DFT results

Nb2V4Co3N3 in C2/c | r2SCAN | mean Bader basin volume (Nb): 13.9 Å³ | mean Bader basin volume (V): 8.9 Å³ | mean Bader basin volume (Co): 13.8 Å³ | mean Bader basin volume (N): 9.6 Å³
CrPSe2S2 in C2/m | r2SCAN+rVV10 | hole mass (along a): 1.8 m_e | hole mass (along b): 2.5 m_e
orthorhombic Ba1 Ge3 Sr1 in Cmmm, no. 65 | r2SCAN | field gradient Vzz (Sr): 6.49 ×10²¹ V/m² | field gradient's asymmetry (Sr): 0.52 | quadrupole coupling size (Sr): 47.9 MHz | highest NQR line (Sr): 7.81 MHz
tetragonal Ag1 Pd3 Pt2 in P4/mmm, no. 123 | r2SCAN | colour CIELAB (L*): 87 | colour CIELAB (a*): 0.00 | colour CIELAB (b*): 4 | colour CIELAB (C*): 4
Ti5NbNi4 in P4/mmm | r2SCAN | nearest neighbours (Ti–Ni): 2.51 Å | nearest neighbours (Ti–Nb): 2.91 Å
orthorhombic Bi2 Ca1 Np1 O8 in Cmmm, no. 65, 237Np Mössbauer parameters | r2SCAN | isomer shift against NpAl2 (Np): -59 mm/s
tetragonal F8 Gd1 Li2 Tm1 in I-4, no. 82 | HSE06 (remark: 4f levels left out) | calculated least direct gap: 10.14 eV
tetragonal Fe4 Nb1 Ti5 in P4/mmm, no. 123 | r2SCAN | bulk modulus: 187 GPa
monoclinic Au1 Ba2 Bi2 in C2/m, no. 12 | r2SCAN+rVV10 | energy of formation: -0.9 eV per atom
tetragonal ordered HgSn0.5Si0.5As2 in I-4, no. 82 | r2SCAN+rVV10 | interband ε2 (0.5 eV): 3.3 | interband ε2 (0.75 eV): 3.5 | interband ε2 (1 eV): 4.1 | interband ε2 (1.25 eV): 6.6 | interband ε2 (1.5 eV): 14 | interband ε2 (2 eV): 15
CrSnMoO6 in P42nm | r2SCAN+U | field gradient Vzz (Mo): 9.71 ×10²¹ V/m² | field gradient's asymmetry (Mo): 0.80 | quadrupole coupling size (Mo): 5.17 MHz | highest NQR line (Mo): 1.41 MHz
FeTiTaO6 in P42nm | r2SCAN+U | electrons per atom (filled shells, O 2p): 5.0 | band centre from the valence band top (filled shells, O 2p): -2.78 eV
triclinic Cl6 K1 Li2 Ti1 in P-1, no. 2 | r2SCAN+U+rVV10 shifted to the HSE06 gap | refractive index at long wavelengths: 1.68 | electronic permittivity: 2.84 | refractive index at 589 nm: 1.72 | birefringence at long wavelengths: 0.031 | birefringence at 589 nm: 0.039 | onset of direct absorption at 1 per μm: 2.95 eV
monoclinic Ca1 Cl6 Ir1 in C2/m, no. 12 | r2SCAN+rVV10 | net moment: 0.0 μB per atom
C20H30Cl2MnN8O4 in P-1 | r2SCAN+rVV10 shifted to the HSE06 gap | calculated onset above band gap: 0.10 eV | onset of direct absorption at 10 per μm: 3.90 eV | direct absorption at 589 nm: 0.00 per μm | efficiency of an ideal solar cell 0.5 μm thick by direct absorption: 3.3 %
rhombohedral Ca1 O8 Sr2 V2 in R-3m, no. 166 | r2SCAN | volume: 14 Å³ per atom
orthorhombic Ag1 S2 Y1 in Pnma, no. 62 | r2SCAN | volume: 21 Å³ per atom
tetragonal K1 Mg4 Sb3 in P4/mmm, no. 123 | r2SCAN+SOC | valence spin splitting: 0.00 meV | valence spin splitting coefficient α: 0.00 eV Å | conduction spin splitting: 0.00 meV | conduction spin splitting coefficient α: 0.00 eV Å
Y3NiRh2In3 in P-62m | r2SCAN | mean interband ε2 from 800 to 2500 nm: 39
rhombohedral Mg1 O3 Pt1 in R3c, no. 161 | r2SCAN | field gradient Vzz (Mg): 0.90 ×10²¹ V/m² | field gradient's asymmetry (Mg): 0.00 | quadrupole coupling size (Mg): 4.35 MHz | highest NQR line (Mg): 1.31 MHz | field gradient Vzz (O): 14.4 ×10²¹ V/m² | field gradient's asymmetry (O): 0.73
ScZr3Ti2 in P-62m | r2SCAN | bulk modulus: 85 GPa
tetragonal Nb1 Rh4 Zn3 in P4/mmm, no. 123 | r2SCAN | plasma frequency: 3.63 eV | rms Fermi velocity: 5.21 ×10⁵ m/s | resistivity times mean free path: 21.7 ×10⁻¹⁶ Ω m² | lowest plasma frequency: 3.46 eV | highest plasma frequency: 3.96 eV | resistivity times mean free path along best axis: 18.6 ×10⁻¹⁶ Ω m²
tetragonal Ca3 Hf1 Pt4 in P4/mmm, no. 123 | r2SCAN | states at Fermi level with spin-orbit coupling: 0.43 per eV per atom | cohesive energy with spin-orbit coupling: 5.06 eV/atom
Li4ScNp3S8 in R-3m | r2SCAN | magnetisation: 0.42 T
triclinic Fe1 O8 S2 in P1, no. 1 | r2SCAN+U shifted to the HSE06 gap | refractive index at long wavelengths: 3.30 | electronic permittivity: 10.9 | refractive index at 589 nm: 1.77 | birefringence at long wavelengths: 0.637 | birefringence at 589 nm: 0.356 | onset of direct absorption at 1 per μm: 0.47 eV
trigonal Cs1 Ge1 I6 Nd1 in P312, no. 149 | r2SCAN+rVV10 | electron density of states mass: 3.0 m_e | effective density of conduction states at 300 K: 1.3e+20 per cm³ | distance to the next conduction band: 0.21 eV | hole mass: 4.2 m_e | hole density of states mass: 4.7 m_e | effective density of valence states at 300 K: 2.5e+20 per cm³
CsRbK2Sb2O5 in Cm | r2SCAN+SOC | valence spin splitting: 0.00 meV | conduction spin splitting: 52 meV
monoclinic C6H8AgN3O2 in P21, no. 4 | r2SCAN+rVV10 | hole mass (along c): 2.1 m_e | hole mass (normal to the bc plane): 3.3 m_e | hole mass (along b): 16 m_e
BaPtZnSn2 in P4/nmm | r2SCAN | interband ε2 (0.5 eV): 44 | interband ε2 (0.75 eV): 29 | interband ε2 (1 eV): 29 | interband ε2 (1.25 eV): 18 | interband ε2 (1.5 eV): 16 | interband ε2 (2 eV): 15
Sr5Zn3 in P4/mmm | r2SCAN | interband ε2 (0.5 eV): 56 | interband ε2 (0.75 eV): 32 | interband ε2 (1 eV): 20 | interband ε2 (1.25 eV): 15 | interband ε2 (1.5 eV): 15 | interband ε2 (2 eV): 7.0
triclinic ordered Ba0.5Sr0.5Si2O2N2 in P1, no. 1 | r2SCAN | energy above hull: 2 meV/atom | cohesive energy: 6.08 eV/atom | density: 4.05 g/cm³
SrRh2As2 in P4/nmm | r2SCAN | field gradient Vzz (Sr): 0.21 ×10²¹ V/m² | field gradient's asymmetry (Sr): 0.00 | quadrupole coupling size (Sr): 1.52 MHz | highest NQR line (Sr): 0.254 MHz